{"compound": "Cd2SeS", "space_group": "I-42d, No. 122", "system": "temperature: 300, grain: 50", "method": "r2SCAN meta-GGA", "largest principal value of the r2SCAN BTE lattice thermal conductivity tensor at 300 K [W/m-K]": 7.63, "average LTC at 300 K excluding isotope scattering, from r2SCAN Boltzmann transport calculations [W/m-K]": 7.75, "4ph scattering rate Γ_4ph normalised by the total rate for heat-carrying modes at 300 K (BTE with r2SCAN force constants) [%]": 37.0, "phonon mean free path at which the normalized cumulative κL reaches 0.5 (BTE with r2SCAN, T = 300 K) [nm]": 211.4, "lattice thermal conductivity along the a axis at 300 K from the Boltzmann transport equation with r2SCAN [W/m-K]": 7.59, "κph(300 K) parallel to b from the Peierls–Boltzmann equation at the r²SCAN level [W/m-K]": 7.59}
{"compound": "GaAl(BO3)2", "space_group": "R-3, No. 148", "system": "temperature: 300, grain: 20", "method": "r2SCAN meta-GGA", "largest principal value of the r2SCAN BTE lattice thermal conductivity tensor at 300 K [W/m-K]": 21.37, "average LTC at 300 K excluding isotope scattering, from r2SCAN Boltzmann transport calculations [W/m-K]": 21.17, "4ph scattering rate Γ_4ph normalised by the total rate for heat-carrying modes at 300 K (BTE with r2SCAN force constants) [%]": 2.9, "phonon mean free path at which the normalized cumulative κL reaches 0.5 (BTE with r2SCAN, T = 300 K) [nm]": 53.6, "lattice thermal conductivity along the a axis at 300 K from the Boltzmann transport equation with r2SCAN [W/m-K]": 21.37, "κph(300 K) parallel to b from the Peierls–Boltzmann equation at the r²SCAN level [W/m-K]": 21.37}
{"compound": "Sr2LaNb4SbO8", "space_group": "P21/m", "system": "temperature: 300", "method": "r2SCAN meta-GGA", "largest principal value of the r2SCAN BTE lattice thermal conductivity tensor at 300 K [W/m-K]": 12.87, "average LTC at 300 K excluding isotope scattering, from r2SCAN Boltzmann transport calculations [W/m-K]": 8.99, "4ph scattering rate Γ_4ph normalised by the total rate for heat-carrying modes at 300 K (BTE with r2SCAN force constants) [%]": 4.3, "phonon mean free path at which the normalized cumulative κL reaches 0.5 (BTE with r2SCAN, T = 300 K) [nm]": 21.9, "lattice thermal conductivity along the a axis at 300 K from the Boltzmann transport equation with r2SCAN [W/m-K]": 12.87, "κph(300 K) parallel to b from the Peierls–Boltzmann equation at the r²SCAN level [W/m-K]": 12.45}
{"compound": "barium platinate", "space_group": "P6_3cm, No. 185", "system": "temperature: 300", "method": "r2SCAN meta-GGA", "largest principal value of the r2SCAN BTE lattice thermal conductivity tensor at 300 K [W/m-K]": 22.50, "average LTC at 300 K excluding isotope scattering, from r2SCAN Boltzmann transport calculations [W/m-K]": 10.14, "4ph scattering rate Γ_4ph normalised by the total rate for heat-carrying modes at 300 K (BTE with r2SCAN force constants) [%]": 4.8, "phonon mean free path at which the normalized cumulative κL reaches 0.5 (BTE with r2SCAN, T = 300 K) [nm]": 29.8, "lattice thermal conductivity along the a axis at 300 K from the Boltzmann transport equation with r2SCAN [W/m-K]": 1.88, "κph(300 K) parallel to b from the Peierls–Boltzmann equation at the r²SCAN level [W/m-K]": 1.88}
{"compound": "CaAlTiN3", "space_group": "P2_1, No. 4", "method": "r2SCAN meta-GGA", "largest principal value of the r2SCAN BTE lattice thermal conductivity tensor at 300 K [W/m-K]": 18.36}
{"compound": "double perovskite barium indium tantalate", "system": "temperature: 300", "method": "r2SCAN meta-GGA", "largest principal value of the r2SCAN BTE lattice thermal conductivity tensor at 300 K [W/m-K]": 6.91, "average LTC at 300 K excluding isotope scattering, from r2SCAN Boltzmann transport calculations [W/m-K]": 6.94, "4ph scattering rate Γ_4ph normalised by the total rate for heat-carrying modes at 300 K (BTE with r2SCAN force constants) [%]": 14.8, "phonon mean free path at which the normalized cumulative κL reaches 0.5 (BTE with r2SCAN, T = 300 K) [nm]": 15.4, "lattice thermal conductivity along the a axis at 300 K from the Boltzmann transport equation with r2SCAN [W/m-K]": 6.91, "κph(300 K) parallel to b from the Peierls–Boltzmann equation at the r²SCAN level [W/m-K]": 6.91}
{"compound": "CsInSi7Te12", "space_group": "P1, No. 1", "system": "temperature: 300", "method": "r2SCAN meta-GGA", "largest principal value of the r2SCAN BTE lattice thermal conductivity tensor at 300 K [W/m-K]": 0.19, "average LTC at 300 K excluding isotope scattering, from r2SCAN Boltzmann transport calculations [W/m-K]": 0.18, "4ph scattering rate Γ_4ph normalised by the total rate for heat-carrying modes at 300 K (BTE with r2SCAN force constants) [%]": 29.5, "phonon mean free path at which the normalized cumulative κL reaches 0.5 (BTE with r2SCAN, T = 300 K) [nm]": 7.5, "lattice thermal conductivity along the a axis at 300 K from the Boltzmann transport equation with r2SCAN [W/m-K]": 0.16, "κph(300 K) parallel to b from the Peierls–Boltzmann equation at the r²SCAN level [W/m-K]": 0.18}
{"compound": "dilithium metasilicate", "space_group": "Cmc2_1, No. 36", "system": "temperature: 300", "method": "r2SCAN meta-GGA", "largest principal value of the r2SCAN BTE lattice thermal conductivity tensor at 300 K [W/m-K]": 15.95, "average LTC at 300 K excluding isotope scattering, from r2SCAN Boltzmann transport calculations [W/m-K]": 13.55, "4ph scattering rate Γ_4ph normalised by the total rate for heat-carrying modes at 300 K (BTE with r2SCAN force constants) [%]": 7.0, "phonon mean free path at which the normalized cumulative κL reaches 0.5 (BTE with r2SCAN, T = 300 K) [nm]": 46.4, "lattice thermal conductivity along the a axis at 300 K from the Boltzmann transport equation with r2SCAN [W/m-K]": 11.29, "κph(300 K) parallel to b from the Peierls–Boltzmann equation at the r²SCAN level [W/m-K]": 12.85}
{"compound": "caesium aluminate", "space_group": "Fd-3m, No. 227", "system": "temperature: 300", "method": "r2SCAN meta-GGA", "largest principal value of the r2SCAN BTE lattice thermal conductivity tensor at 300 K [W/m-K]": 4.94, "average LTC at 300 K excluding isotope scattering, from r2SCAN Boltzmann transport calculations [W/m-K]": 4.95, "4ph scattering rate Γ_4ph normalised by the total rate for heat-carrying modes at 300 K (BTE with r2SCAN force constants) [%]": 26.7, "phonon mean free path at which the normalized cumulative κL reaches 0.5 (BTE with r2SCAN, T = 300 K) [nm]": 3.2, "lattice thermal conductivity along the a axis at 300 K from the Boltzmann transport equation with r2SCAN [W/m-K]": 4.94, "κph(300 K) parallel to b from the Peierls–Boltzmann equation at the r²SCAN level [W/m-K]": 4.94}
{"compound": "Ba4Ca2LaAgHf8O24", "space_group": "Pm, No. 6", "system": "temperature: 300", "method": "r2SCAN meta-GGA", "largest principal value of the r2SCAN BTE lattice thermal conductivity tensor at 300 K [W/m-K]": 1.87, "average LTC at 300 K excluding isotope scattering, from r2SCAN Boltzmann transport calculations [W/m-K]": 1.70, "4ph scattering rate Γ_4ph normalised by the total rate for heat-carrying modes at 300 K (BTE with r2SCAN force constants) [%]": 16.1, "phonon mean free path at which the normalized cumulative κL reaches 0.5 (BTE with r2SCAN, T = 300 K) [nm]": 3.2, "lattice thermal conductivity along the a axis at 300 K from the Boltzmann transport equation with r2SCAN [W/m-K]": 1.83, "κph(300 K) parallel to b from the Peierls–Boltzmann equation at the r²SCAN level [W/m-K]": 1.41}
{"compound": "SnGeSe2", "space_group": "R3m, No. 160", "system": "temperature: 300", "method": "r2SCAN+rVV10", "largest principal value of the r2SCAN BTE lattice thermal conductivity tensor at 300 K [W/m-K]": 1.38, "average LTC at 300 K excluding isotope scattering, from r2SCAN Boltzmann transport calculations [W/m-K]": 1.26, "4ph scattering rate Γ_4ph normalised by the total rate for heat-carrying modes at 300 K (BTE with r2SCAN force constants) [%]": 11.0, "phonon mean free path at which the normalized cumulative κL reaches 0.5 (BTE with r2SCAN, T = 300 K) [nm]": 4.2, "lattice thermal conductivity along the a axis at 300 K from the Boltzmann transport equation with r2SCAN [W/m-K]": 1.38, "κph(300 K) parallel to b from the Peierls–Boltzmann equation at the r²SCAN level [W/m-K]": 1.38}
{"compound": "MgPtTeO6", "space_group": "P-31c, No. 163", "method": "r2SCAN meta-GGA", "largest principal value of the r2SCAN BTE lattice thermal conductivity tensor at 300 K [W/m-K]": 22.92}
{"compound": "zinc-blende magnesium telluride", "system": "temperature: 300", "method": "r2SCAN+rVV10", "largest principal value of the r2SCAN BTE lattice thermal conductivity tensor at 300 K [W/m-K]": 15.29, "average LTC at 300 K excluding isotope scattering, from r2SCAN Boltzmann transport calculations [W/m-K]": 16.04, "4ph scattering rate Γ_4ph normalised by the total rate for heat-carrying modes at 300 K (BTE with r2SCAN force constants) [%]": 18.3, "phonon mean free path at which the normalized cumulative κL reaches 0.5 (BTE with r2SCAN, T = 300 K) [nm]": 122.8, "lattice thermal conductivity along the a axis at 300 K from the Boltzmann transport equation with r2SCAN [W/m-K]": 15.29, "κph(300 K) parallel to b from the Peierls–Boltzmann equation at the r²SCAN level [W/m-K]": 15.29}
{"compound": "MgGe3O6", "space_group": "P312, No. 149", "system": "temperature: 300", "method": "r2SCAN meta-GGA", "largest principal value of the r2SCAN BTE lattice thermal conductivity tensor at 300 K [W/m-K]": 35.28, "average LTC at 300 K excluding isotope scattering, from r2SCAN Boltzmann transport calculations [W/m-K]": 32.15, "4ph scattering rate Γ_4ph normalised by the total rate for heat-carrying modes at 300 K (BTE with r2SCAN force constants) [%]": 2.3, "phonon mean free path at which the normalized cumulative κL reaches 0.5 (BTE with r2SCAN, T = 300 K) [nm]": 183.2, "lattice thermal conductivity along the a axis at 300 K from the Boltzmann transport equation with r2SCAN [W/m-K]": 35.28, "κph(300 K) parallel to b from the Peierls–Boltzmann equation at the r²SCAN level [W/m-K]": 35.28}
{"compound": "Mg2CuAgSb2", "space_group": "I-4c2, No. 120", "system": "temperature: 300", "method": "r2SCAN+rVV10", "largest principal value of the r2SCAN BTE lattice thermal conductivity tensor at 300 K [W/m-K]": 0.94, "average LTC at 300 K excluding isotope scattering, from r2SCAN Boltzmann transport calculations [W/m-K]": 0.93, "4ph scattering rate Γ_4ph normalised by the total rate for heat-carrying modes at 300 K (BTE with r2SCAN force constants) [%]": 11.9, "phonon mean free path at which the normalized cumulative κL reaches 0.5 (BTE with r2SCAN, T = 300 K) [nm]": 20.6, "lattice thermal conductivity along the a axis at 300 K from the Boltzmann transport equation with r2SCAN [W/m-K]": 0.94, "κph(300 K) parallel to b from the Peierls–Boltzmann equation at the r²SCAN level [W/m-K]": 0.94}
{"compound": "Hg3W4Mo2Se12", "space_group": "C2/m, No. 12", "system": "temperature: 300", "method": "r2SCAN+rVV10", "largest principal value of the r2SCAN BTE lattice thermal conductivity tensor at 300 K [W/m-K]": 10.68, "average LTC at 300 K excluding isotope scattering, from r2SCAN Boltzmann transport calculations [W/m-K]": 7.70, "4ph scattering rate Γ_4ph normalised by the total rate for heat-carrying modes at 300 K (BTE with r2SCAN force constants) [%]": 10.0, "phonon mean free path at which the normalized cumulative κL reaches 0.5 (BTE with r2SCAN, T = 300 K) [nm]": 41.6, "lattice thermal conductivity along the a axis at 300 K from the Boltzmann transport equation with r2SCAN [W/m-K]": 10.68, "κph(300 K) parallel to b from the Peierls–Boltzmann equation at the r²SCAN level [W/m-K]": 10.53}
{"compound": "Y5ScN6", "space_group": "C2/m, No. 12", "method": "r2SCAN meta-GGA", "largest principal value of the r2SCAN BTE lattice thermal conductivity tensor at 300 K [W/m-K]": 7.89}
{"compound": "Ag2MgSiTe4", "space_group": "Pmn21", "method": "r2SCAN meta-GGA", "largest principal value of the r2SCAN BTE lattice thermal conductivity tensor at 300 K [W/m-K]": 0.99}
{"compound": "CdZnO2", "space_group": "P-4m2", "system": "temperature: 300", "method": "r2SCAN meta-GGA", "largest principal value of the r2SCAN BTE lattice thermal conductivity tensor at 300 K [W/m-K]": 18.68, "average LTC at 300 K excluding isotope scattering, from r2SCAN Boltzmann transport calculations [W/m-K]": 17.26, "4ph scattering rate Γ_4ph normalised by the total rate for heat-carrying modes at 300 K (BTE with r2SCAN force constants) [%]": 14.4, "phonon mean free path at which the normalized cumulative κL reaches 0.5 (BTE with r2SCAN, T = 300 K) [nm]": 41.5, "lattice thermal conductivity along the a axis at 300 K from the Boltzmann transport equation with r2SCAN [W/m-K]": 18.68, "κph(300 K) parallel to b from the Peierls–Boltzmann equation at the r²SCAN level [W/m-K]": 18.68}
{"compound": "WMoTe2S2", "space_group": "Pmc2_1, No. 26", "system": "temperature: 300", "method": "r2SCAN+rVV10", "largest principal value of the r2SCAN BTE lattice thermal conductivity tensor at 300 K [W/m-K]": 40.34, "average LTC at 300 K excluding isotope scattering, from r2SCAN Boltzmann transport calculations [W/m-K]": 26.60, "4ph scattering rate Γ_4ph normalised by the total rate for heat-carrying modes at 300 K (BTE with r2SCAN force constants) [%]": 3.0, "phonon mean free path at which the normalized cumulative κL reaches 0.5 (BTE with r2SCAN, T = 300 K) [nm]": 149.1, "lattice thermal conductivity along the a axis at 300 K from the Boltzmann transport equation with r2SCAN [W/m-K]": 40.34, "κph(300 K) parallel to b from the Peierls–Boltzmann equation at the r²SCAN level [W/m-K]": 30.55}
{"compound": "Y2Sc2Te3Se2S2", "space_group": "P2/m, No. 10", "method": "r2SCAN meta-GGA", "largest principal value of the r2SCAN BTE lattice thermal conductivity tensor at 300 K [W/m-K]": 3.68}
{"compound": "SrThAs2", "space_group": "Fd-3m, No. 227", "system": "temperature: 300, grain: 50", "method": "r2SCAN+rVV10", "largest principal value of the r2SCAN BTE lattice thermal conductivity tensor at 300 K [W/m-K]": 6.65, "average LTC at 300 K excluding isotope scattering, from r2SCAN Boltzmann transport calculations [W/m-K]": 6.70, "4ph scattering rate Γ_4ph normalised by the total rate for heat-carrying modes at 300 K (BTE with r2SCAN force constants) [%]": 6.8, "phonon mean free path at which the normalized cumulative κL reaches 0.5 (BTE with r2SCAN, T = 300 K) [nm]": 67.4, "lattice thermal conductivity along the a axis at 300 K from the Boltzmann transport equation with r2SCAN [W/m-K]": 6.65, "κph(300 K) parallel to b from the Peierls–Boltzmann equation at the r²SCAN level [W/m-K]": 6.65}
{"compound": "neodymium digermanate", "space_group": "Fd-3m, No. 227", "system": "temperature: 300", "method": "r2SCAN meta-GGA", "largest principal value of the r2SCAN BTE lattice thermal conductivity tensor at 300 K [W/m-K]": 5.85, "average LTC at 300 K excluding isotope scattering, from r2SCAN Boltzmann transport calculations [W/m-K]": 5.94, "4ph scattering rate Γ_4ph normalised by the total rate for heat-carrying modes at 300 K (BTE with r2SCAN force constants) [%]": 8.3, "phonon mean free path at which the normalized cumulative κL reaches 0.5 (BTE with r2SCAN, T = 300 K) [nm]": 38.5, "lattice thermal conductivity along the a axis at 300 K from the Boltzmann transport equation with r2SCAN [W/m-K]": 5.85, "κph(300 K) parallel to b from the Peierls–Boltzmann equation at the r²SCAN level [W/m-K]": 5.85}
{"compound": "ZnB2O4", "space_group": "I-4", "system": "temperature: 300", "method": "r2SCAN meta-GGA", "largest principal value of the r2SCAN BTE lattice thermal conductivity tensor at 300 K [W/m-K]": 29.09, "average LTC at 300 K excluding isotope scattering, from r2SCAN Boltzmann transport calculations [W/m-K]": 29.87, "4ph scattering rate Γ_4ph normalised by the total rate for heat-carrying modes at 300 K (BTE with r2SCAN force constants) [%]": 3.6, "phonon mean free path at which the normalized cumulative κL reaches 0.5 (BTE with r2SCAN, T = 300 K) [nm]": 221.8, "lattice thermal conductivity along the a axis at 300 K from the Boltzmann transport equation with r2SCAN [W/m-K]": 28.31, "κph(300 K) parallel to b from the Peierls–Boltzmann equation at the r²SCAN level [W/m-K]": 28.31}